Simulation summary

TPSS gives LiBeP in P63/mmc, No. 194 a density of states within about 0.2 eV of the Fermi energy of 0.049 states/eV per atom.